According to v2-sregTM, Ta2MoPt5 (Cmmm) has an electronic DOS in a window of about ±0.4 eV centered on the Fermi energy of 0.580 states/eV per atom. At the r²SCAN level, SrAlP2O8 (C2/m) shows an electronic DOS in a window of about ±0.4 eV centered on the Fermi energy of 0.594 states/eV per atom. According to HSE12s, Ni2Co4PdPt (Pm) has an electronic DOS in a window of about ±0.4 eV centered on the Fermi energy of 0.260 states/eV per atom, a spin polarisation of the electronic states near the Fermi level of 6.56 % and a maximum site-projected spin moment of 2.358 Bohr magnetons. According to r²SCAN, Mn4Al4SiGe3 (I4mm) has an electronic DOS in a window of about ±0.4 eV centered on the Fermi energy of 0.371 states/eV per atom, a spin polarisation of the electronic states near the Fermi level of 15.46 % and a maximum site-projected spin moment of 2.272 Bohr magnetons. At the r²SCAN level, the neutral Nb vacancy (site 2 of 3) in Nb5Mo3 (P4/mmm) (32-atom cell) shows an electronic DOS in a window of about ±0.4 eV centered on the Fermi energy of 0.898 states/eV per atom. According to optB88-vdW, neutral antisite Pt on the La sublattice in LaPtInGa2 (P4/nmm) (30-atom cell) has an electronic DOS in a window of about ±0.4 eV centered on the Fermi energy of 0.449 states/eV per atom. At the TASK level, an O dopant on a N site in Mg3AuN (Pm-3m) (1 in 8) shows an electronic DOS in a window of about ±0.4 eV centered on the Fermi energy of 0.270 states/eV per atom. At the PBEsol level, a Zn dopant on a Mg site (4-fold site) in Mg2ScCu (P4mm) (12.5% Zn) shows an electronic DOS in a window of about ±0.4 eV centered on the Fermi energy of 0.653 states/eV per atom. At the r2SCAN+D3(BJ) level, BaPdAg (P-6m2) shows an electronic DOS in a window of about ±0.4 eV centered on the Fermi energy of 0.341 states/eV per atom. At the PBEsol level, Ba3Ir4Ge4 (I-42m) shows an electronic DOS in a window of about ±0.4 eV centered on the Fermi energy of 0.522 states/eV per atom. According to r2SCAN+SOC, SrPt2Si (P6222) has an electronic DOS in a window of about ±0.4 eV centered on the Fermi energy of 0.358 states/eV per atom. At the MS2 level, Mg13Ag2 (P-1) shows an electronic DOS in a window of about ±0.4 eV centered on the Fermi energy of 0.345 states/eV per atom.